DFT results

compound & system & method & remark & quadrupole coupling C_Q of ¹⁷O [MHz] & field-gradient asymmetry η \\
\hline
low-density a-InGaZnO$_{4}$ (ρ = 5.53 g/cm³) & O atom (bonded to 2 In and 2 Zn; 3.47 Å from the defect) at an O vacancy (charge 0; the missing O was bonded to 1 Ga and 2 Zn; nearest metals Ga at 1.4 Å, Zn at 1.8 Å, Ga at 2.9 Å, Zn at 3.1 Å and Ga at 3.8 Å) & DFT-r2SCAN & such values missed their lab check; a learned potential made the glass & -3.05 & 0.53 \\